First-principles data

Crystal, Symmetry, Method, Shear modulus [GPa], Young's modulus [GPa]
Y2LaSiO5N, Cmc21, r²SCAN, 65, 168
FeMnSi, P-62m, r²SCAN, 87, 223
Ni21B6Sb2, Fm-3m, r²SCAN, 80, 214
Os4TaHfSc2, R-3m, r²SCAN, 121, 309
WTa2Ti3O14, P21/m, r2SCAN+rVV10, 58, 153
Ta3W2PdSb, I4/mmm, r²SCAN, 39, 109
Pt5Na4H2, P4/mnc, r2SCAN+rVV10, 27, 73
Ta2TiO7, Ima2, r²SCAN, 74, 196
Li13GaNb14O28, P-3, r²SCAN, 97, 241
InB3P4, I-42m, r²SCAN, 99, 236
HfZnN2, P3m1, r²SCAN, 93, 243
Ca5Al6O14, Cmc21, r²SCAN, 50, 130
Ti2BeN, Cmcm, GGA-PBEsol, 122, 297
SnPbY2Ge2, Pmmn, r²SCAN, 24, 65
Pt7Ge, Fm-3m, r²SCAN, 46, 129
Y5Ge4Te, Pmmn, GGA-PBEsol, 51, 126